[DFT-PBEsol] Zn2InGa3O8 (R-3m): shear modulus (Hill average) = 75.14 GPa, Young's modulus (Hill average) = 196.9 GPa, elastic constant C11 = 281.7 GPa, elastic constant C12 = 120.2 GPa, elastic constant C13 = 108.7 GPa
[DFT-HSE06] NbCu (P4/mmm) (remark: without LO-TO splitting): top optical phonon = 230 cm-1
[DFT-r2SCAN] CuSO4 (cupric sulfate) (I-4), in the AgSO4 lattice: net moment = 0.17 μB/atom
[r²SCAN+D3(BJ)-ATM] Rb2SeCl4IBr (I4mm), under +0.75% shear between [100] and [001]: calculated band gap = 1.95 eV